Computed values

* Hf2TiSiO8 (I-4m2), Bi substituting for Ti, 1 in 4: r2SCAN total magnetization of the cell 1 Bohr magnetons, largest local magnetic moment (spin contribution) 0.331 Bohr magnetons
* Cd3PI3 (Pm, #6), substitutional silicon on the phosphorus site (SiP), 1 in 4: r²SCAN+D3(BJ) total magnetization of the cell 1 Bohr magnetons, largest local magnetic moment (spin contribution) 0.243 Bohr magnetons
* orthorhombic MgSiN2, substitutional selenium on the nitrogen site (SeN) (site 1 of 2), 1 in 16: SCAN total magnetization of the cell 1 Bohr magnetons, largest local magnetic moment (spin contribution) 0.153 Bohr magnetons
* PuO2 (Fm-3m, #225), neutral oxygen interstitial (O_{i}), 24-atom cell: r2SCAN total magnetization of the cell 30 Bohr magnetons, largest local magnetic moment (spin contribution) 4.143 Bohr magnetons
* YbAl3B4O12 (R32), neutral B vacancy (site 2 of 2), 40-atom cell: PBEsol (remark: 4f levels left out; 4f moments left out) total magnetization of the cell 3 Bohr magnetons, largest local magnetic moment (spin contribution) 0.707 Bohr magnetons
* ScRhZn4 (F-43m, #216), substitutional titanium on the scandium site (TiSc), 1 in 4: mBEEF total magnetization of the cell 1 Bohr magnetons, largest local magnetic moment (spin contribution) 1.065 Bohr magnetons
* Sr2AgO2Br (R-3m, #166), substitutional cadmium on the silver site (CdAg), 1 in 4: PBEsol (remark: doubtful: the moment doesn't fit the electron count, so bands are partly filled on this k-mesh) total magnetization of the cell 0.852 Bohr magnetons, largest local magnetic moment (spin contribution) 0.128 Bohr magnetons
* ordered In0.5Ga0.5S0.5Te0.5 (P-6m2, #187), substitutional bismuth on the tellurium site (BiTe), 1 in 8: r²SCAN+D3(BJ) (remark: doubtful: the moment doesn't fit the electron count, so bands are partly filled on this k-mesh) total magnetization of the cell 0.652 Bohr magnetons, largest local magnetic moment (spin contribution) 0.219 Bohr magnetons
* monoclinic LaTaO4, substitutional carbon on the oxygen site (CO) (site 3 of 4), 3.12% C: PBEsol total magnetization of the cell 2 Bohr magnetons, largest local magnetic moment (spin contribution) 0.983 Bohr magnetons
* AgCuAsO4 (I-4, #82), substitutional lead on the silver site (PbAg), 1 in 4: r²SCAN+rVV10 total magnetization of the cell 3 Bohr magnetons, largest local magnetic moment (spin contribution) 0.564 Bohr magnetons
* CrSeI (P21/m), S substituting for Se, 1 in 8: rVV10 total magnetization of the cell 24 Bohr magnetons, largest local magnetic moment (spin contribution) 2.970 Bohr magnetons
* InN (F-43m), Ag substituting for In, 1 in 16: HSE06 (remark: doubtful: a missing or small moment may come from starting with too little spin, or none) total magnetization of the cell 0.250 Bohr magnetons, largest local magnetic moment (spin contribution) 0.049 Bohr magnetons
* beta′-MoO3, substitutional nickel on the molybdenum site (NiMo) (site 1 of 2), 1 in 8: r2SCAN total magnetization of the cell 2 Bohr magnetons, largest local magnetic moment (spin contribution) 0.852 Bohr magnetons
* SrGeP2O8 (C2/m), Sn substituting for P, 1 in 8: r2SCAN total magnetization of the cell 1 Bohr magnetons, largest local magnetic moment (spin contribution) 0.706 Bohr magnetons
* CrAl (Fd-3m, #227), neutral antisite chromium on the aluminum sublattice (CrAl), 32-atom cell: optB88-vdW (remark: doubtful) total magnetization of the cell 3 Bohr magnetons, largest local magnetic moment (spin contribution) 2.283 Bohr magnetons
* CrGaF4 (C2/c, #15), substitutional germanium on the gallium site (GeGa), 1 in 6: r2SCAN total magnetization of the cell 19 Bohr magnetons, largest local magnetic moment (spin contribution) 2.724 Bohr magnetons
* AlN (Fm-3m), Zn substituting for Al, 1 in 16: DSH (remark: doubtful) total magnetization of the cell 1 Bohr magnetons
* ordered ZnS0.375Se0.25Te0.375 (Pm, #6), substitutional antimony on the selenium site (SbSe) (site 2 of 2), 1 in 4: PBEsol (remark: doubtful) total magnetization of the cell 0.333 Bohr magnetons, largest local magnetic moment (spin contribution) 0.079 Bohr magnetons
* double perovskite Sr2AlTaO6 (Fm-3m), V substituting for Al, 1 in 4: AM05 total magnetization of the cell 1.999 Bohr magnetons, largest local magnetic moment (spin contribution) 1.550 Bohr magnetons
* Al8NP7 (P-4m2), neutral N vacancy, 64-atom cell: WC (remark: doubtful) total magnetization of the cell 0.496 Bohr magnetons, largest local magnetic moment (spin contribution) 0.048 Bohr magnetons
* Y3ScO6 (R-3), V substituting for Sc (site 1 of 2), 1 in 4: r2SCAN total magnetization of the cell 2 Bohr magnetons, largest local magnetic moment (spin contribution) 1.616 Bohr magnetons
* FeIr3Rh12 (P4/mmm, #123): r2SCAN total magnetization of the cell 4.189 Bohr magnetons, largest local magnetic moment (spin contribution) 3.414 Bohr magnetons
* ordered MoVS2.5Se1.5 (P1, #1), substitutional indium on the molybdenum site (In_{Mo}) (next to 3 S and 3 Se), 1 in 4: rVV10 (remark: doubtful) total magnetization of the cell 1.265 Bohr magnetons
* trirutile Ta2VO6, substitutional lutetium on the tantalum site (Lu_{Ta}), 1 in 8: PBEsol (remark: not the ground state) total magnetization of the cell 10 Bohr magnetons, largest local magnetic moment (spin contribution) 1.757 Bohr magnetons